Calculated properties

## gas-phase dissociative ionization e⁻ + HfH(iPr)3 → Hf(iPr)3 + H⁺ + 2 e⁻
PBE0-D3(BJ)//ωB97X-D3(BJ) results
remark: not checked against measurements
thermochemical onset at 0 K: 17.09 eV

## process e⁻ + Nb(OH)3 → Nb(OH)2⁻ + OH (DEA, gas phase)
r2SCAN-D4//ωB97X-D3(BJ) results
remark: not checked against measurements; a ground state's spin is unsure
thermochemical onset at 0 K: 4.02 eV

## the gas-phase ion-pair formation e⁻ + InH(NH2) → InH⁺ + NH2⁻ + e⁻
CCSD(T)//ωB97X-D3(BJ) results
remark: not checked against measurements
thermochemical onset at 0 K: 8.92 eV

## gas-phase dissociative ionization e⁻ + InMe2Cl → InMe2⁺ + Cl + 2 e⁻
PBE0-D3(BJ)//ωB97X-D3(BJ) results
remark: not checked against measurements
thermochemical onset at 0 K: 10.09 eV

## gas-phase dissociative electron attachment e⁻ + SiH(NMe2) → Si(NMe2) + H⁻
r2SCAN-D4//ωB97X-D3(BJ) results
remark: not checked against measurements
thermochemical onset at 0 K: 2.39 eV

## gas-phase dissociative ionization e⁻ + GeH3(NHtBu) → GeH3 + NHtBu⁺ (rearranged) + 2 e⁻
r2SCAN-D4//ωB97X-D3(BJ) results
remark: not checked against measurements
thermochemical onset at 0 K: 8.07 eV

## gas-phase ion-pair formation e⁻ + SiH(NMe2)2 → SiH(NMe2)⁺ + NMe2⁻ + e⁻
r2SCAN-D4//ωB97X-D3(BJ) results
remark: not checked against measurements
thermochemical onset at 0 K: 9.65 eV

## the gas-phase dissociative ionization e⁻ + MoO2Cl2(NHMe2) → MoO2Cl(NHMe2)⁺ + Cl + 2 e⁻
ωB97M-V//ωB97X-D3(BJ) results
remark: not checked against measurements
thermochemical onset at 0 K: 10.53 eV